Hf₂TaIr₅ (Pbam) by LDA (remark: doubtful: it includes the strain energy of another functional's geometry) → mixing energy relative to Hf₃Ir₅ and Ta₃Ir₅ in the Pbam structure -16.31 meV per atom